Crystal  System  Functional  Remark  Result
surface reaction Al(CH₃)₂Br_ads → Al(CH₃)₂_ads + Br_ads on single-crystal Mo(111)  -  RPBE//rev-vdW-DF2  -  activation barrier from the adsorbed reactant 0.14 eV; energy of the transition state relative to the gas-phase reactant -2.04 eV
reaction Al(Me-amd)* → Al* + Me-amd* on Ru(10-11)  Me-amd: N,N'-dimethylacetamidinate  rev-vdW-DF2  this method missed its lab check  activation barrier from the adsorbed reactant 0.79 eV